{"formula": "LiSrBO3", "sg": "P2_1/c, No. 14", "case": "absolute temperature 600 K", "xc": "r2SCAN", "median free path ℓ of the phonons that carry heat [nm]": 11, "median phonon group velocity (heat-carrying modes) [km s⁻¹]": 2.9, "median τ_ph (heat carriers) [ps]": 3.2}
{"formula": "SrSnSi3O9", "sg": "P-6c2", "case": "at 600 K", "xc": "r2SCAN", "median free path ℓ of the phonons that carry heat [nm]": 16, "median phonon group velocity (heat-carrying modes) [km s⁻¹]": 3.3, "median τ_ph (heat carriers) [ps]": 4.2}
{"formula": "potassium gadolinium palladium oxide (KGdPdO3)", "sg": "C2/m, No. 12", "case": "absolute temperature 300 K", "xc": "r2SCAN", "median free path ℓ of the phonons that carry heat [nm]": 28, "median phonon group velocity (heat-carrying modes) [km s⁻¹]": 2.8, "median τ_ph (heat carriers) [ps]": 10}
{"formula": "indium aluminum phosphide (In2AlP3)", "sg": "I-4m2, No. 119", "case": "absolute temperature 300 K", "xc": "r2SCAN", "median free path ℓ of the phonons that carry heat [nm]": 530, "median phonon group velocity (heat-carrying modes) [km s⁻¹]": 2.8, "median τ_ph (heat carriers) [ps]": 180}
{"formula": "Al3O3(PO4)", "sg": "R3m, No. 160", "case": "absolute temperature 600 K", "xc": "r2SCAN", "median free path ℓ of the phonons that carry heat [nm]": 17, "median phonon group velocity (heat-carrying modes) [km s⁻¹]": 4.6, "median τ_ph (heat carriers) [ps]": 3.1}
{"formula": "cesium chromium uranium selenide (Cs2Cr2USe6)", "sg": "C2/m, No. 12", "case": "absolute temperature 300 K", "xc": "r2SCAN+rVV10", "median free path ℓ of the phonons that carry heat [nm]": 18, "median phonon group velocity (heat-carrying modes) [km s⁻¹]": 1.7, "median τ_ph (heat carriers) [ps]": 10}
{"formula": "stannite Cu2HgSiTe4", "case": "absolute temperature 300 K", "xc": "r2SCAN+rVV10", "median free path ℓ of the phonons that carry heat [nm]": 73, "median phonon group velocity (heat-carrying modes) [km s⁻¹]": 1.7, "median τ_ph (heat carriers) [ps]": 36}
{"formula": "HfSe3 (hafnium triselenide)", "sg": "P2_1/m, No. 11", "case": "absolute temperature 300 K", "xc": "r2SCAN+rVV10", "median free path ℓ of the phonons that carry heat [nm]": 40, "median phonon group velocity (heat-carrying modes) [km s⁻¹]": 1.9, "median τ_ph (heat carriers) [ps]": 18}
{"formula": "cerium actinium oxide (Ce2Ac2O7)", "sg": "Fd-3m, No. 227", "case": "absolute temperature 300 K", "xc": "r2SCAN", "median free path ℓ of the phonons that carry heat [nm]": 67, "median phonon group velocity (heat-carrying modes) [km s⁻¹]": 2.6, "median τ_ph (heat carriers) [ps]": 18}
{"formula": "Na2Y2O(BO3)2", "sg": "P2_1/c, No. 14", "case": "absolute temperature 300 K", "xc": "r2SCAN", "median free path ℓ of the phonons that carry heat [nm]": 11, "median phonon group velocity (heat-carrying modes) [km s⁻¹]": 3.1, "median τ_ph (heat carriers) [ps]": 3.2}
{"formula": "wurtzite silicon carbide", "case": "absolute temperature 600 K", "xc": "r2SCAN", "median free path ℓ of the phonons that carry heat [nm]": 150, "median phonon group velocity (heat-carrying modes) [km s⁻¹]": 7.0, "median τ_ph (heat carriers) [ps]": 18}
{"formula": "zinc tantalum nitride (Zn2TaN3)", "sg": "Cmc2_1, No. 36", "case": "absolute temperature 600 K", "xc": "r2SCAN", "median free path ℓ of the phonons that carry heat [nm]": 55, "median phonon group velocity (heat-carrying modes) [km s⁻¹]": 2.6, "median τ_ph (heat carriers) [ps]": 18}
{"formula": "BiCoO(PO4)", "sg": "P2_1/c, No. 14", "case": "absolute temperature 300 K", "xc": "r2SCAN+U", "median free path ℓ of the phonons that carry heat [nm]": 31, "median phonon group velocity (heat-carrying modes) [km s⁻¹]": 2.3, "median τ_ph (heat carriers) [ps]": 12}
{"formula": "Ni2MnGeO6", "sg": "R3, No. 146", "case": "absolute temperature 600 K", "xc": "r2SCAN+U", "median free path ℓ of the phonons that carry heat [nm]": 26, "median phonon group velocity (heat-carrying modes) [km s⁻¹]": 4.2, "median τ_ph (heat carriers) [ps]": 5.7}
{"formula": "CdAlAsSe", "sg": "R3m", "case": "at 600 K", "xc": "r2SCAN+rVV10", "median free path ℓ of the phonons that carry heat [nm]": 21, "median phonon group velocity (heat-carrying modes) [km s⁻¹]": 2.3, "median τ_ph (heat carriers) [ps]": 9.8}
{"formula": "AlSiP", "sg": "R3m", "case": "at 300 K", "xc": "r2SCAN", "median free path ℓ of the phonons that carry heat [nm]": 220, "median phonon group velocity (heat-carrying modes) [km s⁻¹]": 4.4, "median τ_ph (heat carriers) [ps]": 48}